KNaMoO2F4 (P4/nmm), (100) surface plane, film 12.0 angstroms in thickness by HISS (remark: doubtful: the cells may differ in a second way, such as a distortion that only some of them made, so their differences needn't come from the stated change) → ionization energy 8.85 eV
BaGe7As6P6 (P-1) by SevenNet-l3i5 (machine-learned potential) → volume 24.0 Å³ per atom